Task: estimate the optB88-vdW//rev-vdW-DF2 result for the molybdenum film growth reaction Mo(PF3)6(g) + 12 NH3(g) → Mo(s) + 6 N2(g) + 6 PH3(g) + 18 HF(g) (remark: this method missed its lab check, putting depositions too far uphill).
Answer: E_elec(products) − E_elec(reactants) 21.68 eV, free energy of reaction, ΔG_r, at 200 °C and a partial pressure of 1 bar for each gas 7.09 eV, free energy of reaction, ΔG_r, at 300 °C and a partial pressure of 1 bar for each gas 4.58 eV and free energy of reaction, ΔG_r, at 400 °C and a partial pressure of 1 bar for each gas 2.07 eV

Task: estimate the optB88-vdW//rev-vdW-DF2 result for the reaction 3 Mo(CO)6(g) + SiH3N(CH3)2(g) → Mo3Si(s) + CH3NCH2(g) + 18 CO(g) + 2 H2(g) (remark: this method missed its lab check, putting depositions too far uphill).
Answer: E_elec(products) − E_elec(reactants) 15.47 eV, free energy of reaction, ΔG_r, at 200 °C and a partial pressure of 1 bar for each gas 2.85 eV, free energy of reaction, ΔG_r, at 300 °C and a partial pressure of 1 bar for each gas 0.47 eV and free energy of reaction, ΔG_r, at 400 °C and a partial pressure of 1 bar for each gas -1.87 eV

Q: What does RPBE//rev-vdW-DF2 give for the reaction 2 Ru(dmbd)(CO)3(g) + 3 SiH3CH3(g) → Ru2Si3(s) + 15/2 C2H2(g) + 6 CO(g) + 23/2 H2(g) (dmbd: 2,3-dimethylbutadiene) (remark: this method missed its lab check, putting depositions too far uphill)?
A: The E_elec(products) − E_elec(reactants) is 21.99 eV, the free energy of reaction, ΔG_r, at 200 °C and a partial pressure of 1 bar for each gas is 6.58 eV, the free energy of reaction, ΔG_r, at 300 °C and a partial pressure of 1 bar for each gas is 3.89 eV and the free energy of reaction, ΔG_r, at 400 °C and a partial pressure of 1 bar for each gas is 1.18 eV.

Q: What does optB88-vdW//rev-vdW-DF2 give for the ruthenium film growth reaction RuCl4(g) + 4 Al(CH3)3(g) → Ru(s) + 4 Al(CH3)2Cl(g) + 4 CH3(g) (remark: this method missed its lab check, putting depositions too far uphill)?
A: The E_elec(products) − E_elec(reactants) is 0.43 eV, the free energy of reaction, ΔG_r, at 200 °C and a partial pressure of 1 bar for each gas is -1.87 eV, the free energy of reaction, ΔG_r, at 300 °C and a partial pressure of 1 bar for each gas is -2.29 eV and the free energy of reaction, ΔG_r, at 400 °C and a partial pressure of 1 bar for each gas is -2.70 eV.

Task: estimate the RPBE//rev-vdW-DF2 result for the reaction 3 Ir(Me-amd)(CO)2(g) + 10 SiH3Cl(g) → Ir3Si5(s) + 3 CH3CHNCH3(g) + 5 SiCl2(g) + 3 HCN(g) + 6 CO(g) + 33/2 H2(g) (Me-amd: N,N'-dimethylacetamidinate) (remark: this method missed its lab check, putting depositions too far uphill).
Answer: E_elec(products) − E_elec(reactants) 9.84 eV, free energy of reaction, ΔG_r, at 200 °C and a partial pressure of 1 bar for each gas -4.32 eV, free energy of reaction, ΔG_r, at 300 °C and a partial pressure of 1 bar for each gas -6.89 eV and free energy of reaction, ΔG_r, at 400 °C and a partial pressure of 1 bar for each gas -9.47 eV

Task: estimate the rev-vdW-DF2 result for the reaction Ir(acac)3(g) + 6 HCHO(g) → Ir(s) + 9/2 C2H4(g) + 12 CO(g) + 15/2 H2(g) (acac: acetylacetonate) (remark: this method missed its lab check, putting depositions too far uphill).
Answer: E_elec(products) − E_elec(reactants) 12.31 eV, free energy of reaction, ΔG_r, at 200 °C and a partial pressure of 1 bar for each gas -1.68 eV, free energy of reaction, ΔG_r, at 300 °C and a partial pressure of 1 bar for each gas -4.15 eV and free energy of reaction, ΔG_r, at 400 °C and a partial pressure of 1 bar for each gas -6.61 eV

Task: estimate the rev-vdW-DF2 result for the reaction 1/2 [Al(N(CH3)2)3]2(g) + RhCp(CO)2(g) → RhAl(s) + CpH(g) + 3 CH3NCH2(g) + 2 CO(g) + H2(g) (remark: this method missed its lab check, putting depositions too far uphill).
Answer: E_elec(products) − E_elec(reactants) 4.50 eV, free energy of reaction, ΔG_r, at 200 °C and a partial pressure of 1 bar for each gas -0.12 eV, free energy of reaction, ΔG_r, at 300 °C and a partial pressure of 1 bar for each gas -0.96 eV and free energy of reaction, ΔG_r, at 400 °C and a partial pressure of 1 bar for each gas -1.79 eV

Q: What does optB88-vdW//rev-vdW-DF2 give for the reaction Co(EtCp)2(g) + 3 AlH(CH3)2(g) → CoAl(s) + 2 Al(CH3)3(g) + 7/2 CH2CHCCH(g) + 7/2 H2(g) (remark: this method missed its lab check, putting depositions too far uphill)?
A: The E_elec(products) − E_elec(reactants) is 6.89 eV, the free energy of reaction, ΔG_r, at 200 °C and a partial pressure of 1 bar for each gas is 2.53 eV, the free energy of reaction, ΔG_r, at 300 °C and a partial pressure of 1 bar for each gas is 1.76 eV and the free energy of reaction, ΔG_r, at 400 °C and a partial pressure of 1 bar for each gas is 0.98 eV.